Task: estimate the PBEsol result for the band of the symmetric N-H stretch of NH2 bonded to Hf (2 modes per cell) at the reacting site before the step N-H* + N-Hf(NH2)3* → (N)2Hf(NH2)2* + NH3 (earlier: HfCl4 binds at N-H and loses Cl as HCl, then NH3 replaces the grafted group's Cl with NH2, releasing HCl (three times)) on NH₂/H-terminated AlN(101̄0) (one NH₂ on each surface Al, one H on each surface N) (0.9 nm² cell) (remark: another conformer than in r2SCAN+rVV10).
Answer: mean bond distance of the stretching bonds 1.022 angstrom

Q: What does r2SCAN+rVV10 give for RuO₄ on unpassivated MgO(100) (coverage 0.71 per nm², intact) (remark: the gap nearly closes, so it's sensitive to the cell and method)?
A: The net Bader charge of the adsorbate is -0.41 e and the shift in the local vacuum level above the surface upon adsorption is 0.40 eV.

Q: What does r2SCAN give for the Tc_In defect in bixbyite diindium trioxide (space group Ia3̄) (on the In site with 6 O neighbours at a mean 2.19 Å, net spin 2 μB at charge +2 and 3 μB at charge +1, in a metastable form at charge +1) (remark: from an extrapolated curve; such barriers missed their lab check, and real ones can be far lower)?
A: The classical electron-capture energy barrier from the crossing of the configuration-coordinate curves, initial charge +2 is 0.05 eV and the nonradiative electron capture barrier in the Marcus approximation, charge state +2 before capture is 0.04 eV.

Q: What does HSE06-D3(BJ)//r2SCAN+rVV10 give for the ligand transfer F* + Al(CH3)3 → CH3* + AlF(CH3)2, which hands CH3 to a top Hf atom (originally bonded to 6 F; already with 1 CH3 in place of as many F) on HfF₄ (100) (1.52 nm² cell) (remark: not checked against measurements)?
A: The E(most strongly bound state found) − E(separated reactants) is -1.38 eV.

Task: estimate the PBEsol result for the band of the bend of OH bonded to Ga and In (the higher in wavenumber of 2 such; one mode per cell) at the reacting site before the step O-MoO2Cl* + H2O → O-MoO2(OH)* + HCl (earlier: MoO2Cl2 binds at O-H and loses Cl as HCl) on OH-terminated amorphous InGaZnO₄ (6.9 OH nm⁻²) (1.2 nm² cell) (remark: not checked against measurements; one small patch, and a learned potential made the glass).
Answer: integrated IR absorption intensity per cell, polarised along the surface normal 0.2 km/mol

Task: estimate the HSE06 result for a Zn atom occupying a B lattice site in c-boron nitride (spin-polarized, total moment 1 μB at charge state 0 and 0 μB at charge state -1) (remark: such values missed their lab check).
Answer: structural relaxation energy of the q = 0 state from the atomic positions of the q = -1 state 0.34 eV, Huang–Rhys factor in charge state 0, starting from the geometry of charge state -1 3.2, effective harmonic phonon energy of the q = 0 potential energy curve in the 0/-1 configuration coordinate diagram 84 meV, structural relaxation energy of the q = -1 state from the atomic positions of the q = 0 state 0.40 eV, Huang–Rhys factor in charge state -1, starting from the geometry of charge state 0 3.6 and effective harmonic phonon energy of the q = -1 potential energy curve in the 0/-1 configuration coordinate diagram 95 meV

Task: estimate the PBEsol result for anatase TiO2 with 1 Nd for Ti and 1 Ta for Ti in 16 formula units (lowest arrangement found, stress-free, space group P1, the ideal anatase cell's axes a ≤ b, single domain at 0 K and fixed strain) (remark: the same calculation in r2SCAN+rVV10 missed its lab check; functionals disagree over twofold along one direction; functionals disagree on whether it's polar; the cell is polar, so this may be a frozen ferroelectric's response).
Answer: average static permittivity ⟨εs⟩ 42.8, static κ along the a axis 44.0, εb(0) 57.8 and static relative permittivity along the c axis 26.7

Q: What does r2SCAN ΔSCF on r2SCAN+rVV10 geometries give for a C atom (bonded to 2 H, N and C; C-N 1.47 Å, C-C 1.52 Å; one of 5 alike) of intact adsorbed Hf(NEt2)4 on bare Mo(110) (coverage 0.65 per nm²) (remark: not checked against measurements)?
A: The core-level C 1s binding-energy shift (relative to C bonded to 2 H, N and C in gaseous Hf(NEt2)4, a mean over 8 such atoms, after adding the adsorbate-free surface's work function) is -0.37 eV, the initial-state part of the C 1s shift (relative to C bonded to 2 H, N and C in gaseous Hf(NEt2)4, a mean over 8 such atoms, after adding the adsorbate-free surface's work function) is 2.09 eV and the final-state (screening) part of the C 1s shift (relative to C bonded to 2 H, N and C in gaseous Hf(NEt2)4, a mean over 8 such atoms, after adding the adsorbate-free surface's work function) is -2.46 eV.

Q: What does LAK on r2SCAN geometries give for an H that isn't a hydroxyl's at an O vacancy holding one H (charge 0; with one electron trapped on metals) in amorphous indium gallium zinc oxide with an atomic ratio of In:Ga:Zn = 2:1:3 (remark: not checked against measurements; a learned potential made the glass; such forms are almost never the stable ones; most sites may ionize in a larger cell; some sites aren't minima in HSE06; some sites have a separate and much higher structure than the next lower charge's)?
A: The mean ¹H A_iso over 10 sites is 48 MHz, the min a_iso(¹H) over 10 sites is 1.0 MHz, the ¹H isotropic hyperfine parameter (upper end of the range over 10 sites) is 122 MHz and the variability (1 SD) of the Fermi contact term of the ¹H hyperfine interaction across 10 sites is 41 MHz.

Q: What does harmonic transition-state theory on RPBE//rev-vdW-DF2 give for CH₃CH₂CH₂N(CH₃)CH₃(ads) → CH₃CHCH₂N(CH₃)CH₃(ads) + H(ads) on Al/Cu-terminated θ-CuAl₂(101)?
A: The decadic logarithm of the forward rate coefficient in s⁻¹ at 200 °C is -5.2, the decadic logarithm of the forward rate coefficient in s⁻¹ at 300 °C is -2.2, the decadic logarithm of the forward rate coefficient in s⁻¹ at 400 °C is 0.0, the log₁₀(k_−1/s⁻¹), reverse step, per site with θ = 1 for each reacting adsorbate, T = 300 °C is 3.4 and the reactive sticking coefficient at 300 °C (log10) is -19.6.

Task: estimate the HSE06 on r2SCAN geometries result for an extra Ti atom in organosilicate glass (SiCOH) with one methyl group to each Si (charge +2, Fermi level at mid-gap, mean over cells' lowest sites) (remark: not checked against measurements; the glass is a bond-switching model).
Answer: solution energy relative to an isolated Ti atom -2.56 eV

Q: What does HSE06-D3(BJ)//r2SCAN+rVV10 give for the etch reaction HfF4(s) + 3 H2O(g) → HfF(OH)3(g) + 3 HF(g) of crystalline HfF₄ (space group C2/c) (remark: only r2SCAN+rVV10 has a lab check's verdict)?
A: The overall energy of reaction per atom etched is 3.89 eV.

Q: What does binary-encounter-Bethe (BEB) theory on G0W0 levels//ωB97X-D3(BJ) give for gaseous SnCp(OH) (name: (cyclopentadienyl)(hydroxo)tin) (remark: this method missed its lab check)?
A: The total electron ionization (EI) cross-section maximum is 18.7 Å².

Q: What does HSE06 give for the Pb_Bi defect in rhombohedral dibismuth tritelluride (space group R3̄m)?
A: The dNN(Pb–Te) at q = -1 is 3.15 angstrom and the off-center displacement of Pb (charge state -1) is 0.02 angstrom.

Q: What does r2SCAN on HSE06 geometries give for a Sc_Hf-N_O pair in o-hafnium(IV) oxide (space group Pca2₁) (charge +1, spin 1/2, on the O site with 3 Hf at a mean 2.10 Å, about C1 symmetry) (remark: the electron may be partly the host's own)?
A: The combined contribution of all hafnium atoms to the net spin magnetisation is 0.01 electrons, the combined contribution of all nitrogen atoms to the net spin magnetisation is 0.76 electrons, the combined contribution of all oxygen atoms to the net spin magnetisation is 0.23 electrons and the combined contribution of all scandium atoms to the net spin magnetisation is 0.00 electrons.

Task: estimate the r2SCAN+rVV10 result for the reaction In(CH3)3(g) → In(CH3)2* + CH3* (dissociative adsorption; In(CH3)2 goes to the P atom and CH3 to the Ga atom) at the two atoms of one dimer (bare Ga and bare P) on clean GaP(001)-(2×4) in the mixed-dimer model (2.36 nm² cell) (remark: not checked against measurements).
Answer: adsorption energy prior to reaction, negative for binding -0.96 eV

Q: What does HSE06 give for Ga and Gd co-doped wurtzite AlN (4.17% and 4.17% of cation sites, respectively) (stress-free, one quasi-random Al44Ga2Gd2N48 cell, single domain) (remark: not checked against measurements)?
A: The piezoelectric tensor element e33 is 1.52 C m⁻², the piezoelectric tensor element e31 is -0.60 C m⁻², the piezoelectric tensor element e15 is -0.35 C m⁻² and the effective piezoelectric stress coefficient e31,f of a clamped film is -1.08 C m⁻².

Q: What does r2SCAN give for an Oᵢ-Hf_La pair in A-type lanthanum sesquioxide (charge +1, at a 6-fold site of O, C1 symmetry, atom: the defect's O, with 1 O, 1 Hf and 3 La as neighbours)?
A: The Einstein frequency along the stiffest axis (all other atoms fixed) is 688 cm^-1, the single-atom vibrational frequency along the axis of intermediate stiffness with all other atoms frozen is 399 cm^-1 and the single-atom vibrational frequency in the softest direction with all other atoms frozen is 294 cm^-1.

Task: estimate the HISS result for Si on C's site near the interface of nitrided SiO2 on the polar faces of 4H-SiC (0.7 Å into the 4H-SiC from interface 1, the Si face, (0001), of 4H-SiC against nitrided SiO2, at a site bonded to 4 Si) (remark: one site in one model; includes a wider rearrangement of the stack; the same calculation in HSE06 missed its lab check).
Answer: +2/+1 CTL referenced to the 4H-SiC VBM 0.21 eV and +1/0 CTL referenced to the 4H-SiC VBM 1.79 eV

Q: What does collision-limit rate theory on r2SCAN-D4//ωB97X-D3(BJ) give for the gas-phase reaction Sn(NH₂)₂Cl₂ + NH₃ → Sn(NH₂)₃Cl + HCl (remark: the same calculation in ωB97M-V missed its lab check on rates; no saddle was found, and the real rate may be far lower)?
A: The upper bound on log10(k∞/cm³ molecule⁻¹ s⁻¹) at 100 °C is -21.4, the upper bound on log10(k∞/cm³ molecule⁻¹ s⁻¹) at 200 °C is -18.8, the upper bound on log10(k∞/cm³ molecule⁻¹ s⁻¹) at 300 °C is -17.2 and the upper bound on log10(k∞/cm³ molecule⁻¹ s⁻¹) at 400 °C is -16.0.

Task: estimate the r2SCAN+rVV10 result for polar orthorhombic Hf₀.₅Zr₀.₅O₂ (space group 29) with cation-site Al at 12.5% and compensating O vacancies on 3.12% of the O sublattice (clamped to the polar phase's (001) plane at 0% biaxial strain, in its own lowest orientation, one quasi-random Hf14Zr14Al4O62 cell) (remark: the best-oriented polar phase is strongly distorted).
Answer: mean Bader charge on Al atoms 2.59 e, mean Bader charge on Hf atoms 2.72 e, mean Bader charge on Zr atoms 2.68 e and mean Bader charge on O atoms -1.39 e

Q: What does ωB97X-D3(BJ) give for the gas-phase reaction Sn(CH₃)₃Cl + HCl → Sn(CH₃)₂Cl₂ + CH₄?
A: The interatomic distance R(Sn-Cl) of the newly created bond in the first product is 2.32 angstrom, the Mayer bond order (MBO) of the newly formed Sn–Cl bond in the first product is 0.96, the charge on Sn in the first product from Hirshfeld population analysis is 0.55 e, the length of the new hydrogen–carbon bond in the second reaction product is 1.10 angstrom and the H–C Mayer bond order in the second product (new bond) is 1.00.

Q: What does r2SCAN+rVV10 give for the etch step (*O)3Si(OH) + HF(g) + H2O(g) → (*O)2SiF(OH) + *OH + H2O(g) (HF breaking the Si-O back bond, with H2O as the proton's relay) on α-cristobalite SiO₂(101) with 4.9 single Si-OH groups per nm² (1.63 nm² cell) (remark: this method missed its lab check on barriers)?
A: The E(TS) − E(adsorbed state) is 1.20 eV.

Task: estimate the PBEsol ΔSCF on r2SCAN+rVV10 geometries result for a surface C atom (bonded to H and 3 Si; level with the adsorbate-free surface's top heavy atom) beside reacted acetylacetone (enol) (split into C5H7O2 (on C and Si) and H (on C)) on bare 4H-SiC(112̄0) (coverage 0.93 per nm²) (remark: other products may be lower).
Answer: C 1s binding energy (referenced to the vacuum level of the adsorbate-free surface, calibrated to one measured line) 288.73 eV and C 1s binding energy shift relative to the substrate peak 0.63 eV